First-principles data

## non-crystalline InGaZnO4 formed by cooling at 3 kelvin per picosecond, hydroxyl's O at an O vacancy holding two H (charge +2)
LAK on r²SCAN geometries results
remark: such values missed their lab check; a learned potential made the glass; some sites include a lasting rearrangement of the glass
average absolute ¹⁷O quadrupole coupling constant C_Q for 8 sites: 5.41 MHz
smallest magnitude of C_Q = e²qQ/h for ¹⁷O among 8 sites: 3.14 MHz
largest absolute ¹⁷O quadrupole coupling constant C_Q among 8 sites: 7.09 MHz
1σ dispersion in the magnitude of C_Q (e²qQ/h) for ¹⁷O over 8 sites: 1.21 MHz